1. the reaction CHCHCCHO* + O* → CHCHCCO* + OH* on Ir(111): harmonic transition-state theory on rev-vdW-DF2 (remark: this method missed its lab check on barriers) log10 k_fwd (s⁻¹ per site, unit coverages) at 200 °C -5.7, log10 k_fwd (s⁻¹ per site, unit coverages) at 300 °C -2.4, log10 k_fwd (s⁻¹ per site, unit coverages) at 400 °C -0.1, log₁₀(k_−1/s⁻¹), reverse step, per site with θ = 1 for each reacting adsorbate, T = 300 °C -1.8
2. elementary step cyclo[C(CHCH3)CHCHCHCH]* + O* -> cyclo[C(CHCH2)CHCHCHCH]* + OH* on the Rh(211) surface: harmonic transition-state theory on rev-vdW-DF2 (remark: this method missed its lab check on barriers) log10 k_fwd (s⁻¹ per site, unit coverages) at 200 °C 1.5, log10 k_fwd (s⁻¹ per site, unit coverages) at 300 °C 3.4, log10 k_fwd (s⁻¹ per site, unit coverages) at 400 °C 4.7, log₁₀(k_−1/s⁻¹), reverse step, per site with θ = 1 for each reacting adsorbate, T = 300 °C -0.6
3. elementary step CH3C(CH)CHC(CH2)CH3* + O* → CH3C(C)CHC(CH2)CH3* + OH* on Ru(0001): harmonic transition-state theory on r2SCAN+rVV10//rev-vdW-DF2 (remark: the same calculation in rev-vdW-DF2 missed its lab check on barriers) log10 k_fwd (s⁻¹ per site, unit coverages) at 200 °C -1.9, log10 k_fwd (s⁻¹ per site, unit coverages) at 300 °C 0.8, log10 k_fwd (s⁻¹ per site, unit coverages) at 400 °C 2.7, log₁₀(k_−1/s⁻¹), reverse step, per site with θ = 1 for each reacting adsorbate, T = 300 °C 3.3
4. cleavage of HCl* to Cl* + H* on Mo(110) with a preadsorbed O adlayer of areal density 10.7 nm⁻², supercell area of 1.12 nm²: harmonic transition-state theory on rev-vdW-DF2 (remark: this method missed its lab check on clean surfaces' barriers; an adsorbed state may be short-lived; the layer has a lower arrangement that the search missed; the saddle is mainly another motion than the bond's breaking) log10(kf/s⁻¹) at 200 °C 9.9, log10(kf/s⁻¹) at 300 °C 10.4, log10(kf/s⁻¹) at 400 °C 10.7